DFT results

crystal & system & theory & remark & ⁹¹Zr dipolar hyperfine term T (A∥ = a_iso + 2T) [MHz] \\
\hline
monoclinic zirconium(IV) oxide & Ge_Zr–Sc_Zr complex, charge 0, spin 1/2, about C1 symmetry, nucleus: Zr with 7 O at 2.04 to 2.33 Å, 2.17 Å from the atom with the most spin & HSE06 & a lower, rearranged state exists; the isotropic part lacks core polarization & -0.74 \\